First-principles data

Within r²SCAN+rVV10, a 4-atom Ru cluster on TiN(111) terminated by a complete O layer at the positions of the next N layer (lowest in energy among the flat-lying isomers) (remark: an idealized termination) is found to have a r_min(Ru-Ru) within the cluster of 2.23 Å, a distance to the nearest surface O atom of 1.97 Å, a Σq_Bader over the cluster atoms of 1.49 e, a cluster net spin magnetic moment from Hirshfeld analysis of 0.3 μB and an adhesion energy of the cluster to the support, without cluster relaxation energy (positive = attractive) of 4.17 eV.

Within r²SCAN+rVV10, a 3-atom Ru cluster on Si0.5Ge0.5(100)-(2×1), with one H on each dimer atom (lowest form found, including any reaction with the surface) (remark: may include a change of the surface itself; an atom lies within the surface; it reacts with the surface, and a lower structure may well be missing) is found to have a r_min(Ru-Ru) within the cluster of 2.50 Å, a distance to the nearest surface H atom of 1.58 Å, a Σq_Bader over the cluster atoms of -1.21 e, a cluster net spin magnetic moment from Hirshfeld analysis of 0.0 μB and an adhesion energy of the cluster to the support, without cluster relaxation energy (positive = attractive) of 9.86 eV.

Ru_4/AlN(101̄0) (clean surface) (most favorable stacked or standing-up configuration) was studied in r²SCAN+rVV10 (remark: its magnetic state differs between methods), where its r_min(Ru-Ru) within the cluster equals 2.24 Å, its distance to the nearest surface N atom equals 2.17 Å, its Σq_Bader over the cluster atoms equals -0.48 e, its cluster net spin magnetic moment from Hirshfeld analysis equals 5.9 μB and its adhesion energy of the cluster to the support, without cluster relaxation energy (positive = attractive) equals 7.40 eV.

Ru_n (n = 2) on an α-cristobalite SiO₂(101) slab carrying 4.9 surface NH₂ groups/nm² (most favorable stacked or standing-up configuration) was studied in r²SCAN+rVV10 (remark: the surface is metastable, as it has a lower form), where its r_min(Ru-Ru) within the cluster equals 2.18 Å, its distance to the nearest surface N atom equals 2.16 Å, its Σq_Bader over the cluster atoms equals -0.10 e, its cluster net spin magnetic moment from Hirshfeld analysis equals 4.0 μB and its adhesion energy of the cluster to the support, without cluster relaxation energy (positive = attractive) equals 2.10 eV.

Within DFT-PBEsol, Ru2 cluster adsorbed on the bare (100) surface of distorted cubic TaN (lowest in energy among the flat-lying isomers) (remark: a soft, vacancy-free slab, unlike the real crystal) is found to have a r_min(Ru-Ru) within the cluster of 2.60 Å, a distance to the nearest surface N atom of 1.91 Å, a Σq_Bader over the cluster atoms of -0.71 e, a cluster net spin magnetic moment from Hirshfeld analysis of 0.0 μB and an adhesion energy of the cluster to the support, without cluster relaxation energy (positive = attractive) of 8.41 eV.

Within DFT-PBEsol, Ru_6/β-Mo₂N(001) (bare surface) (most favorable stacked or standing-up configuration) is found to have a r_min(Ru-Ru) within the cluster of 2.40 Å, a distance to the nearest surface N atom of 1.96 Å, a Σq_Bader over the cluster atoms of -1.27 e, a cluster net spin magnetic moment from Hirshfeld analysis of 0.0 μB and an adhesion energy of the cluster to the support, without cluster relaxation energy (positive = attractive) of 18.71 eV.

Within r²SCAN+rVV10, a 5-atom Ru cluster on monolayer MoSe2 (lowest flat-lying form) (remark: the flat form isn't level) is found to have a r_min(Ru-Ru) within the cluster of 2.28 Å, a distance to the nearest surface Se atom of 2.29 Å, a Σq_Bader over the cluster atoms of 0.51 e, a cluster net spin magnetic moment from Hirshfeld analysis of 0.0 μB and an adhesion energy of the cluster to the support, without cluster relaxation energy (positive = attractive) of 5.03 eV.